First-principles data

According to GGA-PBEsol, interstitial nitrogen atom at the 71° 1/2⟨111⟩ dislocation (mixed character) in Mo (molybdenum) (Im-3m, cubic) (b = 1/2⟨111⟩, line direction ⟨111⟩, slip plane (110), defect spacing of 8.1 Å along the line) has a nearest-neighbor distance of N in the bulk of 1.93 Å and a Löwdin charge of N in the bulk of -0.64 e.
At the r²SCAN level, interstitial N in the core of the full 60° dislocation of Si (silicon) (Fd-3m, cubic) (Burgers vector 1/2⟨110⟩, line along ⟨110⟩, glide plane (111), core structure: glide set, with a 5/7 ring and its core atoms paired along the line, one defect per 15.4 Å of line) shows a nearest-neighbour distance of N in the bulk, charge state 0 of 1.72 Å, a Löwdin partial charge of N in the bulk for the 0 charge state of -0.94 e, a Hirshfeld magnetic moment of N in the bulk in charge state 0 of 0.04 μ_B and a ΔV_rel (bulk, q = 0) of 4.6 Å³.